r2SCAN predicts that substitutional N at the O site in amorphous Ga₂O₃ (at the oxygen site whose three bonds to gallium measured 1.82, 1.84 and 1.89 Å before defect formation) (remark: a learned potential made the glass; not checked against measurements, and a related check on crystals missed; one site in one model) has an incorporation energy of ½N₂ into the O vacancy (initial charge 0, final charge -1, Fermi energy at the CBM, negative if exothermic) of -0.69 eV and an incorporation energy of ½N₂ into the O vacancy (initial charge +2, final charge -1, Fermi energy at the CBM, negative if exothermic) of -1.54 eV.
r2SCAN+rVV10 gives Gd-doped antipolar orthorhombic Pbca Hf₀.₅Zr₀.₅O₂ with 6.25% Gd on the cation sites and 1.56% charge-compensating O vacancies on the O sites (εxx = εyy = 0% referred to the polar phase's (111) plane, this phase's own lowest-energy orientation, one SQS realization, Hf₁₅Zr₁₅Gd₂O₆₃) a mean atomic charge of Gd from Bader analysis of 2.19 e, a mean atomic charge of Hf from Bader analysis of 2.73 e, a mean atomic charge of Zr from Bader analysis of 2.69 e and a mean atomic charge of O from Bader analysis of -1.36 e.
RPBE//r2SCAN+rVV10 gives the reaction H2 → H* + H* on disordered RuO₂ layer on Ru(0001), with 3.8 OH per nm² (a model of ruthenium's native oxide) (1.57 nm² surface unit cell) (remark: not checked against measurements; its electronic state is in doubt; one patch of a glass that a learned potential made) a reaction energy with the products still adsorbed, referenced to the separated reactants of -0.13 eV.
rev-vdW-DF2 predicts that an ordered monolayer of the thiol C6HF5S (R-SH → RS* + ½ H2, R = pentafluorophenyl) on bare Au(111) (3.43 molecules per nm², 2 per cell) (remark: this kind of calculation missed its lab check; without the metal adatoms that real thiolates bind; such changes were mostly too negative; without the herringbone reconstruction) has a work-function modification Δϕ due to the coating of 0.14 eV.
r2SCAN+rVV10 predicts that pseudomorphic Ta on Ir(110) (3 monolayers) has a vacuum level relative to the Fermi level of 4.09 eV, a nearest-neighbor distance from the first layer to substrate Ir of 2.72 Å, a first-layer Bader charge per atom of 0.91 e, a layer-resolved Hirshfeld spin moment per atom of the top layer, absolute value of 0.41 μ_B and a top-layer εd relative to EF of 0.96 eV.
r2SCAN+rVV10 predicts that In-substituted anatase TiO₂ with 2 In on the Ti sublattice and 1 vacancy on the O sublattice per 8 f.u. (lowest in energy of the arrangements tried, cell shape and volume relaxed) (remark: this method missed its lab check; the anatase cell is probably only metastable; the anatase cell is partly reconstructed; these methods wrongly put other TiO2 phases below rutile) has a ΔE_tot w.r.t. the rutile-type phase of -5.0 meV per formula unit.
r2SCAN predicts that Snᵢ migration in titanium nitride (Ti₂N) [No. 136] has a μ(Sn) at the transition state of 0.0 μ_B, a transition-state relaxation volume of 20.7 Å^3, a shortest Sn–Ti separation in the transition-state geometry of 2.36 Å and a shortest Sn–N separation in the transition-state geometry of 2.61 Å.
ωB97M-V/SMD//B3LYP-D4 with 12 explicit outer waters gives aqueous [Fe(C3H2O4)(H2O)4]⁺ (octahedral, sextet, ligand bound by 2 carboxyl O; ligand, in any protonation state: malonate) a net intrinsic atomic orbital charge of the outer-sphere water molecules of 0.52 e.
RPBE//rev-vdW-DF2 predicts that CH₃CH₂C(O)CHCCHC* dissociation to CH₃CHC(O)CHCCHC* + H* at the (0001) surface of ruthenium has an activation barrier relative to the adsorbed reactant of 0.53 eV.
rev-vdW-DF2//r2SCAN+rVV10 gives the reaction HfCp2Me2 → Hf(C5H5)2Me* + Me* (HfCp2Me2 = bis(cyclopentadienyl)dimethylhafnium) on bare Pt(111) (1.07 nm² cell) (remark: r2SCAN+rVV10 missed its lab check on barriers; a lower path may exist; its electronic state is in doubt) a transition-state energy relative to the separated reactants of -1.39 eV.
HISS predicts that the Mnᵢ defect in zinc-blende SiGe (atomically ordered alloy, net magnetization 4 μB/cell (q = +1), 3 μB/cell (q = 0)) (remark: the spin is unsure; one charge would lose its carrier to a band; from an extrapolated curve; such values missed their lab check) has an energy released on relaxing charge state 0 from the equilibrium geometry of charge state +1 to its own of 0.10 eV and a Huang–Rhys S of the final charge state 0 after a vertical transition at the geometry of charge state +1 of 5.3.
PBE0-D3(BJ)//ωB97X-D3(BJ) predicts that the gas-phase dissociation SnH(NH2)2 → Sn(NH2)2 + H (remark: not checked against measurements) has a dissociation energy at 0 K of 1.07 eV.
scalar-relativistic ωB97M-V gives a free pair of neutral phosphorus and thallium atoms (lowest electronic state found, head-on collision, vs. center-of-mass energy) (remark: not checked against measurements) a minimum approach distance at an energy of 300 eV of 0.840 Å, a minimum approach distance at an energy of 1000 eV of 0.599 Å and a minimum approach distance at an energy of 3000 eV of 0.4177 Å.
r2SCAN+rVV10 predicts that a surface Cl atom (bonded to Si; level with the surface's top heavy atom; one of 9 alike) of β-Si3N4(0001) with 6.0 Cl and 6.0 NH per nm² has a chlorine–silicon bond length of 2.07 Å.
HSE06-D3(BJ)//r2SCAN+rVV10 predicts that the reaction Al(NH3)* + NH3(g) → Al(NH3)2* at a top Al atom (originally bonded to 5 F) on α-AlF₃(01-12) at the pentacoordinated surface site (surface unit cell of 1.92 nm²) (remark: not checked against measurements; a state may be metastable) has a ligand uptake energy (negative = exothermic) of 0.43 eV.
r2SCAN+rVV10 predicts that the etch step (*O)2Si(OH)2 + COF2(g) → (*O)2SiF(OH) + COF(OH)(g) (COF2 replacing OH) on OH-terminated α-quartz SiO₂(0001) (9.7 geminal silanols/nm²) (surface unit cell of 1.44 nm²) has a Si-F distance of the newly formed bond in the product of 1.59 Å.